DFT results

According to r2SCAN+rVV10, the reaction O-SiH3* + N2H4 → O-SiH2(NHNH2)* + H2 (co-reactant's ligand exchange; following O-H* + SiH3(NiPr2) → O-SiH3* + HNiPr2; the grafted Si is bonded to one O of the surface) on α-cristobalite SiO$_2$(101) terminated by 4.9 non-geminal single silanol groups per nm² (1.63 nm² simulation cell) has a Bader net atomic charge on the reacting O atom, transition state of -1.50 e, a Bader net atomic charge on the reacting Si atom, transition state of 3.01 e and a Bader net atomic charge on the reacting N atom, transition state of -1.07 e.